Calculated properties

Crystal; Space group; Functional; Remark; Formation energy from the elements [eV atom⁻¹]
Ga3In4P6As; Cm; r²SCAN; -; -0.4
ZnCu2; I4/mmm; PET-OMAD-S (machine-learned potential); -; -0.1
BiInMn2O6; R3; PBE+U; -; -1.9
Cd2RbAsSe; I-4m2; GGA-PBEsol; -; -0.4
YSc2AlN4; R3m; r²SCAN; -; -1.8
Al3CuNiCo; P3m1; MACE-MPA-0 (machine-learned potential); -; -0.5
ZrCaC4; P-1; r²SCAN; doubtful: it includes the strain energy of another functional's geometry; -0.2
Zn2CdCuO4; Pm; GGA-PBE; -; -1.0
SnSi6C4Ge3; R3m; AM05; -; 0.2
Hf2V4C5; R-3m; GGA-PBEsol; -; -0.6
CuNb; R-3m; GGA-PBEsol; -; 0.3
ZnPbSe2; P3m1; GGA-PBEsol; -; -0.4